Calculated properties

We ran MACE-MPA-0 (machine-learned potential) on BaSr2Ca15 (space group C2/m, monoclinic) and found that its Hill shear modulus is 7.20 GPa, its Hill Young's modulus EH is 18.80 GPa, its Γ-point frequency of the computational cell's topmost phonon branch is 138.1 1/cm, its excess enthalpy over a mechanical mixture of C2/m SrCa5 and C2/m BaCa5 is -0.203 meV/atom, its Poisson's ratio (Voigt–Reuss–Hill average) is 0.305 and its vL (polycrystal) is 3.692 km/s. We ran DFT (PBE) on Al2GaTe2S2 (space group Pm) and found that its ΔEf is -0.49 eV atom⁻¹.